Computed values

Within r²SCAN+rVV10, Mg2HgTe3 in Cmc21 is found to have a theoretical energy gap of 1.9 eV.
Within r2SCAN, the (101) surface of B2Se3 in Cc is found to have a surface energy per unit area of 0.3 J/m².
MgAl28O42 in R3 was studied in GW (G₀W₀@r²SCAN), where its theoretical energy gap equals 4.3 eV.
Within r2SCAN, Li2Ba2Mg2Al2GeSiN8 in C2 is found to have a magnetization M of 0.0 μB/atom.
KTlTe2 in I4/mcm was studied in r²SCAN+rVV10, where its mass density equals 6.04 g/cm3, its ΔE vs. competing phases equals 6 meV atom⁻¹ and its E_coh equals 2.73 eV per atom.
The neutral In vacancy (VIn) in CuAu-ordered In0.5Ga0.5Sb (In-rich conditions) was studied in r²SCAN+rVV10, where its defect formation enthalpy ΔH_f equals 2.0 eV.
Within r2SCAN, LiBaMgAlGeN4 in I-4 is found to have a formation energy from the elements of -0.9 eV per atom.
Within r2SCAN, ZrTiC2 in R-3m is found to have a magnetization M of 0.0 μB/atom.
HfAsSe in P4/nmm was studied in r²SCAN+rVV10, where its formation energy from the elements equals -1.1 eV per atom.
Within r²SCAN+rVV10, Nb2PdS6 in C2/m is found to have a bulk elastic modulus of 43 GPa.
Within r2SCAN, Cu3Sn in Pm-3m is found to have a magnetization M of 0.0 μB/atom.
Within r2SCAN, Rb3Ti8O17 in Cm is found to have a largest site-resolved magnetic moment of 0.32 μB, a magnetic polarization J of 0.03 T and an energy of the lowest non-ferromagnetic order relative to the ferromagnetic state of 13 meV per magnetic atom.